HfAu2Al (space group Fm-3m), Zn substituting for Au, 1 in 16; HSE06; electronic DOS in a window of about ±0.4 eV centered on the Fermi energy 0.258 states/eV per atom
Al4CuIr5 (110) surface (space group P4/mmm), t_film = 6.3 Å; HSE06; WF 5.01 eV
TiPo (space group P63/mmc), zirconium incorporated on the titanium sublattice (Zr_{Ti}), 1 in every 18 substituted; r2SCAN (remark: doubtful: it relaxed to a cell whose proportions differ from the given one's by over 8%); electronic DOS in a window of about ±0.4 eV centered on the Fermi energy 1.099 states/eV per atom
AgRh2Zr2 (100) surface (space group P4/mbm), t_film = 11.2 Å; r2SCAN; WF 3.79 eV
HfPdAgAl (space group F-43m), (110) surface, 13.6 Å film; r2SCAN; surface energy per unit area 1.49 J m⁻²
CuNi9Fe2 (space group P4/mmm), neutral hydrogen at an interstitial site (H_{i}), supercell size: 48 atoms, reference: pure elements; MACE-MPA-0 (machine-learned potential); defect formation enthalpy ΔHf -0.18 eV
Pd2Si (100) surface (space group P4/nmm), t_film = 7.4 Å; r2SCAN; WF 4.51 eV; vs measured: Pd2Si (P-62m): work function 5.1 eV
HfZr2SiO8 (space group I-4); MACE-MPA-0 (machine-learned potential); ΔEf -3.40 eV atom⁻¹
chalcopyrite ZnGeP2 (space group I-42d), Cd substituting for Ge, 25% Cd; r2SCAN; unit-cell parameter a 5.433 Å; unit cell dimension c 11.07 Å; mean dopant-site bond length (CN = 4) 2.515 Å; relative change in mean atomic volume 2.633 %
AlRu2LaO6 (110) surface (space group Pmn21), t_film = 8.9 Å; HSE06 (remark: doubtful: the cell may not be fully relaxed); computed bandgap 0.60 eV
Ga2CuInO4 (space group C2/m), neutral gallium-on-copper antisite (Ga_{Cu}), supercell size: 32 atoms, reference: pure elements; r2SCAN+SOC (remark: doubtful: it includes the strain energy of another functional's geometry); defect formation enthalpy ΔHf -0.72 eV
Cu4PdPt5 (space group P4/mmm); PBEsol; single-crystal elastic constant C44 96.79 GPa; ν_VRH 0.367; vL (polycrystal) 4.431 km s⁻¹; polycrystalline shear wave velocity 2.031 km s⁻¹; θD from elastic constants 285.7 K
Sn2V4Nb3 (11-20) surface (space group P-3m1), t_film = 4.5 Å; r2SCAN+SOC; WF 4.16 eV
Mn2B (space group I4/mcm), vanadium incorporated on the manganese sublattice, 1 in every 16 substituted; PBEsol; electronic DOS in a window of about ±0.4 eV centered on the Fermi energy 0.939 states/eV per atom
NbHf5TiC7 (space group Cm), neutral niobium-on-hafnium antisite (Nb_{Hf}) (site 5 of 5), 42-site supercell; r2SCAN; average outward breathing displacement of the defect's nearest neighbours -0.035 Å; max. displacement of host atoms 0.036 Å
PdRhFe (110) surface (space group P4/nmm), t_film = 7.6 Å; PBEsol; average nearest-neighbor distance ⟨dNN⟩ 2.526 Å; height difference between the highest and lowest nuclei in the film 5.848 Å; minimum atomic pair distance r_min 2.470 Å